Computed values

Q: What does r2SCAN give for Fe2Co3Pt [P4mm]?
A: The density is 11.05 g/cm³, the mean distance to the nearest neighbour is 2.459 Å, the lattice constant a is 2.808 Å, the lattice constant c is 9.213 Å and the mean distance from the Pt site to its 12 nearest neighbours is 2.702 Å.